r²SCAN+rVV10 gives the (102) face of lithium zinc gallium sulfide LiZn2GaS4 in I-42m an ionization potential of 6.22 eV. HSE predicts that O5SSc2 in P21/c has a computed band gap of 5.92 eV. r²SCAN+rVV10 predicts that the (101) Ag2KS4Sb surface in I-42m has a surface formation energy of 0.34 J/m^2. r²SCAN predicts that RhSi29N40 in Pm has an E_form of -1.18 eV atom⁻¹. r²SCAN gives the Zr-V-Fe compound ZrVFe in Amm2 a maximum local moment m_max of 2.40 μB, a saturation magnetization of 0.18 T and a magnitude of the spin polarisation P at the Fermi energy of 30 %. a hydrogen-like model (on r²SCAN+rVV10's band mass) predicts that an As interstitial (As(i)) in indium gallium antimonide In3GaSb4 in I-42m (remark: a hydrogen-like estimate) has a donor ionisation energy (E_C − E_D) of 0.00 eV and a depth of the deepest CTL from the closest band edge of 0.00 eV. r²SCAN+D4 predicts that Ga2SSe in Pnma has an atomic volume of 23.3 Å³/atom. HSE gives LaCu2O4 in C2/c an E_form of -1.68 eV atom⁻¹.